DFT results

| Crystal | Symmetry | System | Functional | Result |
|---|---|---|---|---|
| Al8NP7 | P-4m2, no. 115 | neutral P_N, 64-atom cell | HSE06 | calculated widest gap near the Fermi level 1.789 eV; calculated gap between filled and empty levels 1.789 eV |
| Ca2SnGeSe4 | P2/m, no. 10 | Al_Ge, 1 in 4 | PBEsol | substitution energy 0.10 eV |
| YZrAs | P4/nmm | P substituting for As, 1 in 8 | HISS | density of states within about 0.4 eV of the Fermi level 0.580 states/eV per atom |
| LaFeCN | P4/nmm, no. 129 | Ga_Fe, 1 in 8 | r²SCAN+rVV10 | density of states within about 0.4 eV of the Fermi level 0.286 states/eV per atom; spin polarisation near the Fermi level 23.85 %; net spin moment of the cell 13.6 μB; largest spin moment on one atom 2.340 μB |